Computed values

DFT-HSE06 gives polar Pca2₁ Hf$_{0.5}$Zr$_{0.5}$O$_2$ containing Pr on 6.25% of cation sites together with compensating O-site vacancies on 1.56% of O sites (stress-free, one quasi-random Hf15Zr15Pr2O63 cell) (remark: not checked against measurements) a Hill-averaged bulk modulus of 199 GPa and an arithmetic mean of the Voigt and Reuss shear moduli of 101 GPa.
r2SCAN+rVV10 gives monoclinic (P21/c) HfO2 with Y on 6.25% of the cation sites and W on 3.12% of the cation sites (stress-free, one quasi-random Hf29Y2WO64 cell) (remark: not checked against measurements) a Hill-averaged bulk modulus of 180 GPa and an arithmetic mean of the Voigt and Reuss shear moduli of 99 GPa.
r2SCAN+rVV10 gives tetragonal (P42/nmc) HfO2 with Tb on 6.25% of the cation sites and compensating vacancies on 1.56% of the O sites (stress-free, one quasi-random Hf30Tb2O63 cell) (remark: not checked against measurements) a Hill-averaged bulk modulus of 201 GPa and an arithmetic mean of the Voigt and Reuss shear moduli of 57 GPa.
DFT (LDA) gives polar orthorhombic (Pca21) HfO2 with Al on 6.25% of the cation sites and H on 3.12% of the anion sites (stress-free, one quasi-random Hf30Al2O62H2 cell) (remark: not checked against measurements) a Hill-averaged bulk modulus of 220 GPa and an arithmetic mean of the Voigt and Reuss shear moduli of 111 GPa.
r2SCAN+rVV10 gives Ti-doped monoclinic Hf$_{0.75}$Zr$_{0.25}$O$_2$ (P21/c) with 6.25% of cation sites substituted (stress-free, one quasi-random Hf23Zr7Ti2O64 cell) (remark: not checked against measurements) a Hill-averaged bulk modulus of 185 GPa and an arithmetic mean of the Voigt and Reuss shear moduli of 99 GPa.
DFT-HSE06 predicts that polar orthorhombic (Pca21) Hf0.5Zr0.5O2 with Y on 6.25% of the cation sites and H on 3.12% of the anion sites (stress-free, one quasi-random Hf15Zr15Y2O62H2 cell) (remark: not checked against measurements) has a Hill-averaged bulk modulus of 209 GPa and an arithmetic mean of the Voigt and Reuss shear moduli of 108 GPa.
DFT-PBEsol gives polar orthorhombic (Pca21) ZrO$_2$ with Sc on 12.5% of the cation sites and W on 6.25% of the cation sites (stress-free, one quasi-random Zr26Sc4W2O64 cell) (remark: not checked against measurements) a Hill-averaged bulk modulus of 184 GPa and an arithmetic mean of the Voigt and Reuss shear moduli of 96 GPa.
DFT-PBEsol gives polar orthorhombic (Pca21) HfO2 with C on 3.12% of the anion sites and compensating vacancies on 3.12% of the O sites (stress-free, Hf32C2O60 cell) (remark: not checked against measurements) a Hill-averaged bulk modulus of 217 GPa and an arithmetic mean of the Voigt and Reuss shear moduli of 105 GPa.
r2SCAN+rVV10 gives aluminum-doped monoclinic ZrO$_2$ (P21/c) with a dopant cation fraction of 12.5%, compensating oxygen vacancies at a site fraction of 3.12% and the dopants filling neighboring cation planes one by one along the polar phase's c direction (stress-free, Zr28Al4O62 cell) (remark: not checked against measurements; the monoclinic phase is strongly distorted) a Hill-averaged bulk modulus of 190 GPa and an arithmetic mean of the Voigt and Reuss shear moduli of 80 GPa.
DFT-PBEsol gives polar orthorhombic (Pca21) ZrO$_2$ with Ge on 3.12% of the cation sites and Sn on 3.12% of the cation sites (stress-free, one quasi-random Zr30GeSnO64 cell) (remark: not checked against measurements) a Hill-averaged bulk modulus of 189 GPa and an arithmetic mean of the Voigt and Reuss shear moduli of 96 GPa.
DFT-r2SCAN predicts that polar orthorhombic (Pca21) Hf0.5Zr0.5O2 with Sr on 6.25% of the cation sites and Nb on 12.5% of the cation sites (stress-free, one quasi-random Hf13Zr13Nb4Sr2O64 cell) (remark: not checked against measurements) has a Hill-averaged bulk modulus of 182 GPa and an arithmetic mean of the Voigt and Reuss shear moduli of 91 GPa.
r2SCAN+rVV10 gives monoclinic (P21/c) Hf0.5Zr0.5O2 with Mg on 3.12% of the cation sites, compensating vacancies on 1.56% of the O sites and uncompensated vacancies on 1.56% of the O sites (stress-free, one quasi-random Zr16Hf15MgO62 cell) (remark: not checked against measurements) a Hill-averaged bulk modulus of 177 GPa and an arithmetic mean of the Voigt and Reuss shear moduli of 92 GPa.
DFT-HSE06 predicts that polar orthorhombic (Pca21) Hf$_{0.5}$Zr$_{0.5}$O$_2$ with Ga on 3.12% of the cation sites and P on 3.12% of the cation sites (stress-free, one quasi-random Hf15Zr15GaPO64 cell) (remark: not checked against measurements) has a Hill-averaged bulk modulus of 181 GPa and an arithmetic mean of the Voigt and Reuss shear moduli of 92 GPa.
r2SCAN+rVV10 predicts that the P21/c monoclinic phase of HfO$_2$ with La dopants on 12.5% of cation sites and Mo co-dopants on 6.25% (stress-free, one quasi-random Hf26La4Mo2O64 cell) (remark: not checked against measurements; the monoclinic phase is strongly distorted) has a Hill-averaged bulk modulus of 159 GPa and an arithmetic mean of the Voigt and Reuss shear moduli of 65 GPa.
r2SCAN+rVV10 predicts that polar orthorhombic (Pca21) HfO2 with Ca on 3.12% of the cation sites and W on 3.12% of the cation sites (stress-free, one quasi-random Hf30CaWO64 cell) (remark: not checked against measurements) has a Hill-averaged bulk modulus of 216 GPa and an arithmetic mean of the Voigt and Reuss shear moduli of 115 GPa.